* reaction Rh(MeCp)(chd)* → Rh(cyclo[C(CH2)CHCHCHCH])(chd)* + H* on Rh(111) precovered with 7.6 CO per nm², 1.57 nm² cell, chd: 1,3-cyclohexadiene: RPBE//rev-vdW-DF2 (remark: any barrier to entering the layer is left out) E$_a$,app (from the gas-phase reactant) 1.33 eV